DFT results

With r²SCAN with half a core hole, we obtain for an O atom (of a hydroxyl; neighbours Zn at 2.05 Å (which has 4 O), In at 2.12 Å (5 O); H at 0.967 Å; 0.97 Å from the defect) at interstitial H (charge +1; as a hydroxyl; nearest metals In at 2.5 Å, Zn at 2.6 Å, Zn at 2.8 Å, Ga at 2.9 Å and Zn at 3.2 Å) in amorphous InGaZnO4 of low density (5.53 g/cm³) (1 eV broadening, energy scale calibrated to ZnO's measured peak) (remark: not checked against measurements; a learned potential made the glass) a σ<sub>peak</sub> (O K-edge absorption, 1st of 3 peaks) of 1.18 Mb, an O K-edge absorption cross section at the 2nd of 3 peaks of 0.89 Mb and an O K-edge NEXAFS cross section at the 3rd of 3 maxima of 0.47 Mb.